Computed values

- Ti segregated at the Σ3 (112)[11̄0] symmetric tilt grain boundary in fcc Al, A = 0.78 nm² per solute: r²SCAN (remark: not checked against measurements; may depend on the cell's size) surface binding energy of the solute relative to a substitutional site in bulk Al, negative for binding, at the most stable site on either fracture surface 0.21 eV